Computed values

AlAsIn2P2 [Cm, no. 8]
functional: WC
average electron effective mass: 0.07 m_e

PbZnS2 [I-42d]
functional: DFT (LDA)
computed band gap: 1.11 eV

Ni4Zr3 [I4/mmm, no. 139]
functional: DFT-HSE06
electronic density of states near the Fermi level (within about 0.2 eV): 0.477 states/eV per atom

MgPd5Sn [P4/mmm]
functional: DFT-HSE06
atomic volume: 16.9 Å³ per atom

ordered In0.8Al0.2N [Cm, no. 8]
functional: PET-OMat-S+D3(BJ) (machine-learned potential)
ΔHf: -0.31 eV/atom

MgZnS2 [P3m1]
functional: AFQMC
atomization energy per atom: 3.581 eV/atom

Al2SeSCl2 [Pm], +1.2% uniaxial strain along [010]
functional: HSE06+D3
computed lowest direct bandgap: 4.644 eV
median optical excitation energy: 8.861 eV
strain energy: 0.857 meV/atom
axial stress under uniaxial loading (tensile positive): 0.891 GPa

Cd3Zn3S2Se4 [P3m1]
functional: TASK
hole eff. mass (directional harmonic avg.): 0.525 m_e

KCO2H [Cmcm]
functional: r²SCANh
computed lowest direct bandgap: 5.789 eV
median optical excitation energy: 14.39 eV

Cu2InSc2 [P4/mbm, no. 127]
functional: TM
remark: doubtful: the cell isn't fully relaxed
electronic density of states near the Fermi level (within about 0.2 eV): 0.673 states/eV per atom

AuCuO [P21/m, no. 11], under biaxial strain of +1% in the (100) plane
functional: DFT-HSE06
computed band gap: 1.51 eV

Pb6Se5Te [P-3m1, no. 164]
functional: HSE03
computed lowest direct bandgap: 0.745 eV

ScAlCl6, sheet, +1.5% biaxial strain in its plane
functional: DFT-PBEsol
electron affinity: 4.27 eV

GeClBr [C2/m]
functional: GLLB-SC
average electron effective mass: 0.53 m_e

Zn2Ge2PAs3 [Fmm2]
functional: DFT-HSE06
computed band gap: 0.28 eV

MoNb3Ru2 [P4/mmm, no. 123], uniaxially strained by -1.5% along [001]
functional: DFT-r2SCAN
spectral reflectance at 589 nm: 64.17 %
real part of the complex refractive index at 589 nm: 4.438
extinction coefficient k at 589 nm: 4.469
real part of the complex refractive index at 193 nm: 1.009
extinction coefficient k at 193 nm: 3.157